DFT results

LuGaO3 in Cm by DFT (PBEsol) → avg. NN distance at the Lu site (4 neighbors) 2.132 Å
CoAu2AgSn4 in P2/m, -0.5% uniaxial strain along [010] by DFT (PBEsol) → V/N 20.6 A^3/atom
rutile SnO2 in P42/mnm, +1.2% biaxial strain in the (110) plane by LAK → total energy per atom referenced to zero strain 5.493 meV per atom, half-trace of the in-plane stress tensor (compression negative) 6.248 GPa
HfZrRe2Si2 in Amm2, #38, -2.25% uniaxial strain along [100] by DFT (PBE) → theoretical bandgap energy 0.00 eV